Relaxed structures from a DFT study of interstitial H in amorphous Ga-Sn oxide (Ga:Sn = 1:1)

They can include metastable forms and reference structures, such as a clean host or a free molecule. Learned potentials proposed many of the starting structures, and made any amorphous part.

A periodic cell (Ga28HO98Sn28, charge +1), relaxed in r2SCAN:
155
Lattice="12.4645 0 0 0 12.4645 0 0 0 12.4645" pbc="T T T"
O 5.864 2.79 0.048
Sn 0.408 8.006 0.313
O 3.43 1.558 0.41
Sn 5.664 4.775 0.676
O 1.192 3.63 0.8
O 10.549 4.318 0.76
O 1.697 6.603 0.782
O 1.207 9.743 0.925
Sn 10.221 0.27 0.982
O 3.695 4.419 1.036
O 6.287 9.546 0.954
Ga 5.184 1.425 1.06
O 5.213 6.692 1.06
O 11.688 11.524 1.122
Ga 8.086 10.008 1.34
Ga 9.015 5.219 1.397
O 9.187 8.479 1.459
Sn 11.851 2.986 1.573
O 3.118 11.788 1.762
O 8.684 11.76 1.812
O 7.287 4.559 1.944
O 3.915 8.785 1.887
O 5.84 12.434 1.917
Sn 2.642 2.797 1.961
Ga 2.636 10.086 1.963
O 11.892 8.325 2.144
O 10.456 1.74 2.375
Sn 12.255 10.362 2.533
O 0.886 1.886 2.611
Ga 5.507 9.713 2.649
O 4.346 2.012 2.706
Sn 4.128 7.004 2.905
O 11.988 4.561 3.034
O 9.56 6.078 2.967
O 7.816 1.827 3.094
Sn 10.162 8.03 3.182
Sn 4.077 0.054 3.295
O 7.209 10.317 3.257
Sn 7.43 12.337 3.321
O 2.234 6.793 3.452
O 1.524 10.096 3.513
Ga 7.279 3.532 3.551
O 5.729 8.091 3.565
O 4.896 5.375 3.658
O 10.591 9.99 3.664
O 2.555 3.784 3.756
O 4.446 10.629 3.933
Ga 9.609 1.872 4.017
Sn 1.195 5.227 4.021
O 12.153 12.011 4.11
O 9.082 3.716 4.183
Ga 0.573 1.165 4.299
O 9.102 0.126 4.588
O 5.806 0.287 4.607
O 2.574 0.442 4.592
Sn 10.483 5.117 4.626
O 8.664 8.367 4.593
O 5.932 3.264 4.734
O 11.265 2.088 4.865
O 11.082 7.122 4.86
Ga 6.84 8.564 4.907
Sn 4.161 4.295 5.153
H 9.02 9.069 5.228
Ga 1.44 9.968 5.316
Sn 10.617 11.313 5.282
O 12.32 4.771 5.489
O 1.165 8.154 5.603
Ga 4.789 11.004 5.771
Ga 5.607 1.674 5.867
O 2.352 5.266 5.916
O 0.989 1.834 6.042
O 4.199 7.513 5.987
O 6.335 10.021 6.002
O 12.126 10.049 6.039
O 6.944 7.178 6.141
O 3.902 2.531 6.168
O 3.038 10.348 6.215
O 9.258 10.245 6.281
Ga 2.711 1.072 6.358
O 9.471 5.212 6.538
Sn 11.768 8.069 6.656
Sn 11.539 1.988 6.844
Sn 2.443 7.253 6.787
O 4.691 0.162 6.879
O 5.172 5.017 6.923
O 10.946 0.005 6.968
Ga 8.449 6.668 7.041
O 6.774 2.364 7.084
Ga 0.757 4.838 7.146
O 9.629 2.537 7.231
Ga 5.446 6.904 7.195
Ga 7.718 10.594 7.17
O 9.823 7.819 7.36
O 0.493 6.634 7.535
O 2.144 12.3 7.673
O 7.313 12.283 7.755
O 11.763 3.901 7.925
Ga 6.486 4.059 7.851
Ga 2.94 10.528 8.105
Ga 8.156 1.609 8.185
Ga 9.789 4.186 8.197
O 2.374 8.734 8.296
O 1.843 3.821 8.424
O 7.598 9.17 8.397
O 7.289 6.065 8.453
O 3.013 6.256 8.458
O 12.375 1.512 8.647
O 11.59 9 8.581
O 4.752 10.585 8.603
Ga 10.571 12.112 8.749
O 5.033 7.761 8.8
Ga 9.609 8.953 8.84
O 7.993 3.56 8.923
Sn 5.551 12.444 8.946
O 5.305 3.679 9.29
Sn 3.561 4.581 9.299
O 9.438 10.77 9.301
Sn 1.223 0.142 9.39
O 9.552 1.045 9.359
O 9.727 5.482 9.62
Sn 0.36 3.196 9.735
Sn 6.018 9.271 9.699
O 3.87 0.716 9.823
O 6.783 1.349 9.762
O 1.964 10.774 9.801
O 12.002 11.587 9.786
Sn 3.185 7.763 9.93
Sn 0.248 9.65 10.069
O 9.303 7.945 10.348
O 6.617 11.129 10.339
O 10.925 3.33 10.359
Sn 7.942 6.385 10.412
O 1.342 1.589 10.729
Sn 6.896 3.1 10.708
O 1.381 8.144 10.829
Ga 8.425 11.308 10.812
O 2.961 3.575 10.91
O 0.442 4.885 10.91
O 3.504 6.007 10.915
Ga 3.167 1.756 11.117
Ga 9.874 1.913 11.055
O 6.727 7.881 11.076
O 4.374 8.942 11.104
O 6.497 5.05 11.294
Sn 10.778 5.168 11.361
O 9.167 0.254 11.74
O 8.578 3.036 11.669
O 11.598 9.354 11.696
O 8.764 10.013 12.045
Ga 9.928 8.48 12.052
Sn 2.146 5.065 12.158
O 8.884 5.985 12.186
O 11.246 6.93 12.201
O 11.264 1.716 12.437
Ga 5.463 8.211 12.459

A periodic cell (Ga28HO98Sn28, charge +1), relaxed in HSE06:
155
Lattice="12.4645 0 0 0 12.4645 0 0 0 12.4645" pbc="T T T"
O 5.854 2.799 0.036
Sn 0.404 8.006 0.306
O 3.41 1.563 0.406
Sn 5.662 4.773 0.67
O 1.191 3.634 0.82
O 10.556 4.325 0.762
O 1.674 6.596 0.759
O 1.203 9.724 0.947
Sn 10.242 0.275 0.985
Ga 5.164 1.434 1.042
O 3.698 4.411 1.027
O 6.284 9.525 0.964
O 5.203 6.684 1.06
O 11.7 11.534 1.155
Ga 8.081 10.017 1.347
Ga 9.018 5.223 1.396
O 9.191 8.492 1.463
Sn 11.852 2.994 1.58
O 3.152 11.771 1.771
O 8.694 11.78 1.793
O 5.85 0.002 1.901
O 7.282 4.564 1.939
O 3.908 8.784 1.923
Sn 2.637 2.796 1.964
Ga 2.633 10.085 1.976
O 11.873 8.325 2.133
O 10.47 1.744 2.375
Sn 12.251 10.341 2.535
O 0.885 1.903 2.624
O 4.33 2.007 2.69
Ga 5.51 9.711 2.659
Sn 4.127 7.005 2.907
O 11.997 4.557 3.047
O 9.571 6.084 2.962
O 7.835 1.845 3.101
Sn 10.153 8.036 3.182
O 7.207 10.353 3.215
Sn 4.097 0.059 3.293
Sn 7.438 12.359 3.293
O 2.239 6.764 3.439
O 1.51 10.099 3.519
Ga 7.289 3.542 3.554
O 5.72 8.093 3.58
O 4.882 5.391 3.677
O 10.602 9.981 3.669
O 2.565 3.788 3.753
O 4.459 10.645 3.941
Ga 9.616 1.879 4.012
Sn 1.206 5.214 4.024
O 12.15 12.005 4.127
O 9.095 3.733 4.186
Ga 0.562 1.158 4.298
O 9.112 0.125 4.561
O 5.823 0.311 4.572
O 2.593 0.448 4.58
Sn 10.489 5.133 4.623
O 8.641 8.396 4.569
O 5.932 3.271 4.725
O 11.26 2.092 4.876
O 11.058 7.133 4.867
Ga 6.822 8.533 4.932
Sn 4.167 4.296 5.155
H 8.996 9.095 5.198
Ga 1.428 9.959 5.321
Sn 10.611 11.313 5.277
O 12.322 4.8 5.483
O 1.17 8.15 5.623
Ga 5.606 1.665 5.848
Ga 4.775 10.989 5.778
O 2.357 5.263 5.917
O 0.977 1.808 6.041
O 4.2 7.51 6.018
O 6.329 10.014 5.996
O 12.114 10.033 6.036
O 3.907 2.53 6.155
O 6.954 7.169 6.165
O 3.018 10.355 6.226
Ga 2.713 1.072 6.342
O 9.243 10.262 6.263
O 9.483 5.223 6.543
Sn 11.769 8.068 6.657
Sn 11.527 1.982 6.844
Sn 2.447 7.248 6.799
O 4.707 0.146 6.856
O 5.199 5.014 6.902
O 10.935 0.003 6.964
O 6.766 2.342 7.074
Ga 0.748 4.845 7.145
Ga 8.46 6.669 7.068
Ga 5.451 6.894 7.215
Ga 7.709 10.591 7.163
O 9.627 2.536 7.25
O 9.83 7.834 7.358
O 0.496 6.638 7.532
O 2.18 12.328 7.693
Ga 6.447 4.014 7.842
O 7.31 12.271 7.774
O 11.761 3.893 7.916
Ga 2.948 10.53 8.114
Ga 8.144 1.609 8.193
Ga 9.781 4.19 8.19
O 2.399 8.726 8.304
O 1.826 3.84 8.438
O 7.597 9.184 8.403
O 7.314 6.104 8.484
O 3.04 6.251 8.455
O 12.361 1.515 8.636
O 11.601 8.988 8.585
O 4.757 10.588 8.616
Ga 10.551 12.11 8.741
O 5.039 7.763 8.811
Ga 9.613 8.95 8.846
O 7.962 3.577 8.907
Sn 5.566 12.434 8.956
O 5.277 3.699 9.294
Sn 3.533 4.583 9.324
O 9.442 10.76 9.307
Sn 1.191 0.136 9.362
O 9.542 1.041 9.358
O 9.732 5.46 9.635
O 6.776 1.37 9.744
Sn 0.349 3.193 9.726
Sn 6.023 9.268 9.7
O 1.939 10.78 9.777
O 11.993 11.577 9.759
O 3.923 0.71 9.851
Sn 3.19 7.761 9.931
Sn 0.246 9.646 10.066
O 6.627 11.122 10.339
O 10.933 3.322 10.373
Sn 7.954 6.387 10.418
O 9.31 7.942 10.351
O 1.349 1.582 10.681
Sn 6.89 3.108 10.701
O 1.393 8.166 10.829
Ga 8.434 11.299 10.818
O 2.945 3.566 10.918
O 0.438 4.861 10.919
O 3.465 6.001 10.91
Ga 3.162 1.743 11.108
Ga 9.874 1.906 11.055
O 6.736 7.88 11.071
O 4.386 8.918 11.102
O 6.507 5.047 11.302
Sn 10.785 5.163 11.364
O 9.217 0.232 11.732
O 8.564 3.012 11.652
O 11.608 9.351 11.692
Ga 9.932 8.485 12.055
O 8.758 10.006 12.051
Sn 2.135 5.053 12.165
O 8.892 5.973 12.181
O 11.251 6.932 12.18
O 11.265 1.728 12.454
Ga 5.482 8.199 12.455

A periodic cell (Ga28HO98Sn28, charge -1), relaxed in r2SCAN:
155
Lattice="12.4645 0 0 0 12.4645 0 0 0 12.4645" pbc="T T T"
Ga 5.486 8.191 0.032
O 5.857 2.771 0.075
Sn 0.39 8.041 0.308
O 3.384 1.57 0.41
O 1.192 3.601 0.75
O 10.592 4.305 0.692
Sn 5.63 4.774 0.691
O 1.626 6.583 0.781
Sn 10.209 0.218 0.958
Ga 5.144 1.391 1.039
O 3.667 4.416 1.023
O 6.307 9.531 0.993
O 1.19 9.735 0.982
O 5.202 6.696 1.11
O 11.642 11.439 1.111
Ga 9.02 5.164 1.303
O 9.146 8.375 1.412
Ga 8.125 9.951 1.355
Sn 11.853 2.94 1.501
O 3.066 11.794 1.795
O 8.601 11.76 1.756
O 7.281 4.552 1.914
O 3.889 8.809 1.944
O 5.79 12.391 1.908
Sn 2.626 2.791 1.956
Ga 2.58 10.093 2.07
O 11.86 8.321 2.156
O 10.42 1.719 2.318
O 0.862 1.86 2.589
Sn 12.175 10.344 2.61
O 4.344 2.01 2.688
Ga 5.495 9.721 2.666
O 9.643 5.986 2.846
O 7.765 1.798 3.04
O 12.048 4.506 2.977
Sn 4.143 7.042 2.971
Sn 10.121 7.979 3.166
Sn 4.047 0.068 3.308
O 7.242 10.259 3.314
Sn 7.374 12.311 3.297
Ga 7.264 3.512 3.515
O 2.229 6.833 3.471
O 10.318 10.022 3.476
O 5.721 8.125 3.623
O 1.462 10.146 3.591
O 2.574 3.782 3.739
O 4.887 5.374 3.658
O 4.478 10.666 3.937
Ga 9.565 1.826 3.958
Sn 1.236 5.228 4.003
O 11.952 12.021 4.027
O 9.075 3.667 4.087
Ga 0.476 1.113 4.26
Sn 10.568 4.997 4.47
O 9.005 0.107 4.582
O 5.782 0.322 4.608
O 2.547 0.472 4.583
O 8.649 7.97 4.566
O 5.948 3.281 4.744
O 11.205 2.116 4.812
O 11.153 7.007 4.773
Ga 6.941 8.664 4.877
Sn 4.188 4.332 5.2
Sn 10.439 11.205 5.239
O 12.377 4.689 5.438
Ga 1.394 10.261 5.452
O 11.793 9.797 5.652
O 1.279 8.406 5.762
Ga 4.886 11.089 5.792
Ga 5.634 1.702 5.927
O 2.385 5.306 5.891
O 0.914 1.832 5.979
O 6.426 10.112 5.973
O 3.896 2.53 6.145
O 4.307 7.436 6.082
Ga 8.753 6.955 6.177
O 6.975 7.317 6.223
Ga 2.633 1.157 6.323
O 9.477 5.248 6.309
O 3.264 10.371 6.292
H 0.98 11.478 6.299
O 9.276 10.271 6.542
Sn 11.813 8.049 6.574
Sn 11.48 2.003 6.803
Sn 2.522 7.341 6.821
O 10.917 0.01 6.888
O 4.899 0.207 6.959
O 5.101 4.982 6.999
O 6.803 2.442 7.118
Ga 0.796 4.849 7.094
O 9.604 2.625 7.175
Ga 7.682 10.627 7.249
Ga 5.59 6.882 7.338
O 9.924 7.711 7.335
O 0.54 6.639 7.445
O 2.432 0.069 7.813
O 11.755 3.96 7.886
Ga 6.505 4.126 7.949
O 7.405 12.326 7.852
Ga 9.762 4.325 8.047
Ga 3.045 10.58 8.121
Ga 8.185 1.683 8.224
O 1.875 3.825 8.362
O 2.423 8.786 8.36
O 7.001 5.954 8.541
O 2.954 6.286 8.519
O 11.627 9.039 8.488
O 7.569 9.193 8.454
O 12.391 1.566 8.567
Ga 10.515 12.063 8.65
Ga 9.591 8.939 8.715
O 4.817 10.635 8.711
O 5.012 7.826 8.867
Sn 5.626 0.028 9
O 8.049 3.58 8.975
Sn 1.174 0.17 9.318
O 9.643 1.082 9.304
O 5.296 3.61 9.344
Sn 3.603 4.605 9.265
O 9.474 10.729 9.342
O 9.74 5.51 9.531
Sn 0.378 3.241 9.671
O 1.954 10.832 9.749
O 11.982 11.595 9.688
O 6.888 1.373 9.811
Sn 6.026 9.306 9.781
O 4.064 0.706 10.033
Sn 3.209 7.788 9.977
Sn 0.261 9.653 9.999
Sn 7.916 6.386 10.318
O 9.29 7.95 10.271
O 10.977 3.333 10.383
O 6.659 11.148 10.423
O 1.353 1.611 10.655
Sn 6.928 3.107 10.762
O 0.458 4.939 10.844
O 1.396 8.183 10.847
Ga 8.465 11.276 10.821
O 2.925 3.606 10.865
Ga 9.916 1.903 11.024
O 3.542 6.023 10.951
Ga 3.162 1.792 11.106
O 6.75 7.876 11.119
O 4.384 8.958 11.189
O 6.489 5.039 11.342
Sn 10.785 5.184 11.29
O 11.605 9.358 11.63
O 9.207 0.24 11.697
O 8.618 2.995 11.715
Ga 9.928 8.459 11.982
Sn 2.133 5.079 12.133
O 8.9 5.924 12.079
O 8.806 9.996 12.064
O 11.238 6.944 12.16
O 11.297 1.649 12.412

A periodic cell (Ga28HO98Sn28, charge -1), relaxed in HSE06:
155
Lattice="12.4645 0 0 0 12.4645 0 0 0 12.4645" pbc="T T T"
Ga 5.5 8.176 0.028
O 5.846 2.772 0.074
Sn 0.382 8.044 0.297
O 3.366 1.566 0.407
O 10.595 4.307 0.692
Sn 5.624 4.764 0.696
O 1.187 3.602 0.77
O 1.596 6.579 0.755
Sn 10.217 0.22 0.961
Ga 5.126 1.389 1.028
O 3.665 4.406 1.017
O 6.3 9.512 1.001
O 1.183 9.722 0.992
O 5.192 6.686 1.109
O 11.639 11.444 1.136
Ga 9.02 5.163 1.302
O 9.149 8.389 1.417
Ga 8.115 9.957 1.356
Sn 11.849 2.944 1.506
O 3.098 11.775 1.804
O 8.613 11.764 1.753
O 7.277 4.549 1.911
O 5.801 12.414 1.907
Sn 2.619 2.784 1.956
O 3.881 8.804 1.977
O 11.842 8.323 2.139
Ga 2.574 10.089 2.07
O 10.432 1.716 2.318
O 0.857 1.87 2.595
Sn 12.171 10.331 2.608
O 4.326 1.997 2.672
Ga 5.494 9.717 2.675
O 9.653 5.99 2.839
O 12.053 4.5 2.99
Sn 4.144 7.041 2.976
O 7.784 1.8 3.055
Sn 10.114 7.981 3.163
Sn 4.063 0.068 3.309
O 7.238 10.278 3.289
Sn 7.382 12.318 3.287
Ga 7.279 3.513 3.519
O 2.236 6.796 3.457
O 10.349 10.002 3.507
O 5.712 8.127 3.636
O 1.448 10.143 3.587
O 2.583 3.775 3.731
O 4.875 5.382 3.666
O 4.494 10.68 3.945
Ga 9.572 1.825 3.953
Sn 1.251 5.205 4.008
O 11.955 12.012 4.034
O 9.093 3.678 4.083
Ga 0.463 1.11 4.257
Sn 10.576 5.014 4.463
O 9.02 0.097 4.56
O 5.793 0.333 4.597
O 2.564 0.48 4.572
O 8.632 7.964 4.55
O 5.948 3.275 4.727
O 11.201 2.111 4.822
O 11.128 7.024 4.781
Ga 6.928 8.648 4.895
Sn 4.205 4.331 5.201
Sn 10.45 11.209 5.244
O 12.379 4.717 5.433
Ga 1.393 10.263 5.449
O 11.806 9.819 5.702
O 1.285 8.411 5.775
Ga 4.892 11.091 5.796
Ga 5.637 1.701 5.925
O 2.394 5.294 5.888
O 0.903 1.824 5.972
O 6.435 10.116 5.968
O 3.9 2.53 6.133
O 4.305 7.441 6.095
Ga 8.772 6.967 6.163
O 6.994 7.329 6.249
Ga 2.626 1.164 6.305
O 9.49 5.26 6.303
O 3.269 10.381 6.298
H 1.004 11.506 6.281
O 9.277 10.298 6.538
Sn 11.822 8.059 6.581
Sn 11.47 2.004 6.8
Sn 2.528 7.34 6.824
O 10.908 0.022 6.888
O 5.151 4.993 6.946
O 4.925 0.198 6.96
O 6.8 2.447 7.117
Ga 0.796 4.856 7.093
O 9.608 2.633 7.198
Ga 5.592 6.878 7.341
O 9.933 7.734 7.321
Ga 7.684 10.632 7.25
O 0.554 6.646 7.434
O 2.443 0.095 7.808
O 11.758 3.962 7.88
O 7.405 12.322 7.877
Ga 6.489 4.127 7.954
Ga 9.763 4.333 8.042
Ga 3.054 10.577 8.121
Ga 8.17 1.693 8.236
O 1.857 3.848 8.387
O 2.445 8.776 8.359
O 2.996 6.281 8.504
O 11.635 9.011 8.509
O 7.572 9.209 8.463
O 12.38 1.576 8.553
O 6.997 5.952 8.565
Ga 10.499 12.067 8.645
Ga 9.592 8.933 8.723
O 4.817 10.637 8.729
O 5.019 7.831 8.869
Sn 5.628 0.022 9.006
O 8.027 3.583 8.982
Sn 1.159 0.172 9.277
O 9.627 1.078 9.309
O 5.267 3.646 9.34
Sn 3.567 4.607 9.306
O 9.484 10.721 9.347
O 9.738 5.497 9.539
Sn 0.359 3.239 9.665
O 1.934 10.839 9.711
O 11.984 11.592 9.653
O 6.862 1.391 9.803
Sn 6.029 9.303 9.78
O 4.087 0.707 10.047
Sn 3.213 7.786 9.97
Sn 0.261 9.66 9.997
Sn 7.916 6.38 10.32
O 9.283 7.939 10.272
O 10.973 3.33 10.391
O 6.665 11.139 10.421
O 1.349 1.604 10.612
Sn 6.917 3.11 10.763
O 1.407 8.211 10.842
Ga 8.469 11.267 10.822
O 2.909 3.594 10.887
O 0.447 4.914 10.856
O 3.49 6.017 10.943
Ga 9.907 1.899 11.027
Ga 3.145 1.774 11.102
O 6.752 7.868 11.111
O 4.393 8.931 11.185
Sn 10.784 5.181 11.292
O 6.486 5.029 11.357
O 11.61 9.356 11.623
O 9.236 0.22 11.696
O 8.597 2.967 11.712
Ga 9.928 8.462 11.978
Sn 2.115 5.066 12.145
O 8.9 5.903 12.07
O 11.235 6.948 12.136
O 8.797 9.986 12.065
O 11.29 1.659 12.425

A periodic cell (Ga28HO98Sn28, charge +1), relaxed in r2SCAN:
155
Lattice="12.4645 0 0 0 12.4645 0 0 0 12.4645" pbc="T T T"
O 5.826 2.811 0.033
Sn 0.421 8.048 0.296
O 3.42 1.585 0.418
Sn 5.704 4.784 0.619
O 10.566 4.3 0.718
O 1.956 6.705 0.675
O 1.19 3.677 0.83
O 5.15 6.68 0.937
O 1.241 9.745 0.918
Sn 10.171 0.199 0.972
Ga 5.193 1.431 1.071
O 3.677 4.558 1.143
O 6.256 9.443 1.084
O 11.626 11.436 1.113
Ga 9.038 5.218 1.331
Ga 8.075 9.913 1.365
Sn 11.811 2.916 1.532
O 9.223 8.428 1.461
O 3.175 11.722 1.722
O 8.635 11.671 1.829
O 7.298 4.572 1.902
O 5.849 12.427 1.915
Sn 2.611 2.757 1.978
Ga 2.656 10.04 1.985
O 11.92 8.332 2.126
O 3.824 8.621 2.077
Sn 3.443 6.61 2.237
O 10.415 1.667 2.351
O 0.869 1.835 2.578
Sn 12.236 10.36 2.576
O 4.326 1.985 2.699
Ga 5.444 9.444 2.774
O 9.65 5.997 2.897
O 7.788 1.752 3.101
O 11.939 4.367 3.081
Sn 10.218 7.959 3.203
Sn 4.094 0.002 3.271
O 1.783 6.669 3.296
Sn 7.399 12.257 3.346
O 7.224 10.193 3.363
Ga 7.317 3.491 3.481
O 1.534 10.13 3.51
O 2.578 3.789 3.731
O 4.599 5.788 3.662
O 6.024 7.962 3.712
O 10.581 9.927 3.708
O 4.505 10.587 3.946
Ga 9.59 1.782 4.008
H 5.469 7.182 3.98
O 9.082 3.63 4.13
Sn 1.102 5.071 4.12
O 12.103 11.981 4.084
Ga 0.544 1.119 4.281
Sn 10.508 4.999 4.546
O 9.072 0.042 4.602
O 5.775 0.313 4.609
O 2.586 0.409 4.566
O 5.883 3.392 4.58
O 8.787 8.008 4.625
O 11.251 2.017 4.832
O 11.233 6.996 4.824
Ga 7.144 8.827 4.915
Sn 4.177 4.443 5.111
Ga 1.528 10.005 5.315
Sn 10.605 11.248 5.332
O 12.284 4.586 5.574
O 1.288 8.194 5.605
Ga 5.597 1.785 5.818
Ga 4.85 11.08 5.79
O 2.344 5.304 5.898
O 0.997 1.832 5.991
O 12.204 10.065 6.019
O 6.451 10.213 6.01
O 3.897 2.607 6.075
O 4.344 7.583 6.12
Ga 8.794 7.006 6.24
O 3.108 10.404 6.221
Ga 2.741 1.111 6.316
O 7.057 7.488 6.285
O 9.438 5.268 6.354
O 9.356 10.267 6.521
Sn 11.89 8.1 6.643
Sn 11.551 2.022 6.813
O 5.202 5.077 6.828
Sn 2.564 7.287 6.789
O 4.708 0.266 6.886
O 10.968 0.038 6.962
O 6.815 2.478 6.984
O 9.652 2.62 7.155
Ga 0.765 4.881 7.194
Ga 5.638 6.951 7.306
Ga 7.768 10.686 7.257
O 10.005 7.757 7.361
O 0.568 6.671 7.524
O 2.164 12.338 7.65
Ga 6.516 4.172 7.831
O 7.336 12.385 7.774
O 11.743 3.975 7.984
Ga 8.174 1.692 8.142
Ga 9.748 4.308 8.063
Ga 2.963 10.561 8.108
O 2.392 8.772 8.311
O 1.857 3.842 8.437
O 7.031 5.982 8.501
O 3.028 6.274 8.474
O 7.622 9.256 8.464
O 12.402 1.558 8.604
O 11.644 9.07 8.561
O 4.776 10.653 8.588
Ga 10.571 12.139 8.742
Ga 9.642 8.98 8.76
Sn 5.552 0.052 8.928
O 8.029 3.566 8.89
O 5.021 7.844 8.862
O 5.304 3.648 9.226
O 9.583 1.112 9.327
Sn 3.597 4.597 9.279
Sn 1.243 0.187 9.362
O 9.484 10.788 9.357
O 9.714 5.486 9.563
Sn 0.335 3.221 9.709
Sn 6.017 9.344 9.714
O 3.856 0.727 9.823
O 6.783 1.393 9.755
O 1.978 10.82 9.8
O 12.019 11.652 9.793
Sn 3.204 7.794 9.942
Sn 0.258 9.704 10.069
Sn 7.936 6.42 10.288
O 9.351 7.95 10.289
O 6.604 11.188 10.366
O 10.961 3.336 10.452
O 1.347 1.642 10.71
Sn 6.905 3.136 10.664
O 1.387 8.177 10.84
Ga 8.415 11.283 10.823
O 3.068 3.585 10.937
O 0.474 4.923 10.879
O 3.506 6.011 10.904
Ga 3.17 1.759 11.117
Ga 9.858 1.913 11.052
O 6.783 7.928 11.06
O 4.378 8.977 11.155
O 6.506 5.066 11.26
Sn 10.756 5.184 11.322
O 9.125 0.251 11.736
O 8.561 3.036 11.674
O 11.591 9.348 11.681
Ga 9.92 8.467 12.021
Sn 2.134 5.024 12.077
O 8.905 6.002 12.114
O 8.716 9.972 12.057
O 11.313 6.899 12.213
O 11.25 1.641 12.433
Ga 5.527 8.202 12.41

A periodic cell (Ga28HO98Sn28, charge +1), relaxed in HSE06:
155
Lattice="12.4645 0 0 0 12.4645 0 0 0 12.4645" pbc="T T T"
O 5.816 2.815 0.033
Sn 0.424 8.048 0.29
O 3.401 1.589 0.415
Sn 5.7 4.779 0.621
O 10.572 4.304 0.718
O 1.943 6.697 0.672
O 1.189 3.676 0.844
O 5.138 6.67 0.925
O 1.235 9.731 0.939
Sn 10.18 0.2 0.978
Ga 5.172 1.431 1.061
O 3.676 4.56 1.14
O 6.259 9.423 1.093
O 11.624 11.441 1.145
Ga 9.04 5.217 1.329
Ga 8.076 9.914 1.368
Sn 11.808 2.919 1.536
O 9.231 8.435 1.463
O 3.201 11.705 1.737
O 8.633 11.678 1.819
O 7.295 4.572 1.897
O 5.854 12.449 1.917
Sn 2.602 2.752 1.98
Ga 2.652 10.037 1.997
O 11.908 8.329 2.113
O 3.816 8.614 2.095
Sn 3.438 6.608 2.234
O 10.421 1.667 2.349
O 0.863 1.847 2.587
Sn 12.234 10.341 2.579
O 4.308 1.976 2.684
Ga 5.442 9.446 2.778
O 9.663 6 2.889
O 7.798 1.757 3.117
O 11.944 4.359 3.09
Sn 10.216 7.959 3.199
Sn 4.106 0.005 3.275
O 1.777 6.637 3.277
Sn 7.402 12.264 3.336
O 7.218 10.208 3.356
Ga 7.326 3.496 3.485
O 1.522 10.13 3.516
O 2.587 3.786 3.725
O 4.577 5.801 3.668
O 6.011 7.974 3.729
O 10.598 9.915 3.715
Ga 9.591 1.784 4.002
H 5.454 7.2 3.995
O 4.513 10.598 3.952
O 9.094 3.642 4.126
Sn 1.115 5.052 4.118
O 12.101 11.973 4.096
Ga 0.524 1.116 4.28
Sn 10.517 5.01 4.537
O 9.083 0.035 4.577
O 5.784 0.326 4.596
O 2.603 0.417 4.561
O 5.881 3.394 4.567
O 8.775 8.007 4.604
O 11.241 2.017 4.842
O 11.211 7.007 4.829
Ga 7.141 8.831 4.921
Sn 4.189 4.448 5.109
Ga 1.525 9.998 5.32
Sn 10.604 11.245 5.326
O 12.29 4.608 5.562
O 1.295 8.193 5.624
Ga 5.597 1.783 5.82
Ga 4.848 11.085 5.794
O 2.353 5.301 5.893
O 0.979 1.816 5.988
O 12.2 10.053 6.021
O 6.449 10.217 6.01
O 3.9 2.611 6.067
O 4.342 7.587 6.137
Ga 8.811 7.016 6.221
O 3.095 10.422 6.229
Ga 2.736 1.122 6.303
O 9.455 5.28 6.345
O 7.075 7.499 6.297
O 9.344 10.289 6.506
Sn 11.897 8.099 6.643
Sn 11.535 2.014 6.813
O 5.235 5.088 6.795
Sn 2.57 7.281 6.796
O 4.728 0.259 6.884
O 10.961 0.035 6.957
O 6.806 2.483 6.989
O 9.651 2.623 7.174
Ga 0.762 4.884 7.188
Ga 5.647 6.955 7.305
O 10.013 7.781 7.341
Ga 7.762 10.689 7.258
O 0.576 6.672 7.515
O 2.196 12.373 7.668
Ga 6.5 4.175 7.84
O 7.336 12.381 7.795
O 11.744 3.972 7.975
Ga 9.745 4.314 8.058
Ga 2.973 10.566 8.114
Ga 8.157 1.702 8.156
O 2.416 8.767 8.315
O 1.843 3.861 8.451
O 7.032 5.982 8.519
O 3.055 6.271 8.469
O 7.623 9.267 8.47
O 12.388 1.566 8.594
O 11.654 9.049 8.569
O 4.78 10.657 8.605
Ga 10.55 12.135 8.733
Ga 9.643 8.971 8.763
Sn 5.561 0.046 8.937
O 8.014 3.573 8.894
O 5.029 7.85 8.862
O 5.284 3.682 9.234
Sn 1.211 0.184 9.335
O 9.573 1.107 9.329
Sn 3.572 4.6 9.303
O 9.488 10.777 9.358
O 9.715 5.474 9.571
O 6.769 1.413 9.743
Sn 0.323 3.223 9.699
Sn 6.022 9.34 9.713
O 1.954 10.829 9.774
O 12.01 11.64 9.762
O 3.903 0.721 9.856
Sn 3.212 7.793 9.937
Sn 0.259 9.7 10.063
Sn 7.94 6.413 10.29
O 9.349 7.941 10.289
O 6.615 11.178 10.364
O 10.965 3.333 10.461
O 1.352 1.637 10.664
Sn 6.9 3.139 10.665
O 1.403 8.201 10.843
Ga 8.424 11.271 10.826
O 3.048 3.581 10.946
O 0.47 4.902 10.891
O 3.466 6.008 10.897
Ga 3.161 1.751 11.111
Ga 9.857 1.906 11.053
O 6.786 7.92 11.051
O 4.392 8.957 11.149
O 6.517 5.057 11.276
Sn 10.759 5.18 11.324
O 9.163 0.227 11.734
O 8.546 3.005 11.671
O 11.603 9.345 11.674
Ga 9.928 8.469 12.017
Sn 2.122 5.016 12.088
O 8.914 5.985 12.105
O 8.716 9.961 12.06
O 11.323 6.902 12.188
O 11.247 1.647 12.448
Ga 5.54 8.192 12.407
